compound & symmetry & theory & remark & alloy formation enthalpy from the P3̄m1 parent compounds Rb₂NaIrBr₆ and K₂NaIrBr₆ [meV atom⁻¹] \\
\hline
Ir₂Na₂RbK₃Br₁₂ & Cm & LDA & doubtful: it includes the strain energy of another functional's geometry & 0.004 \\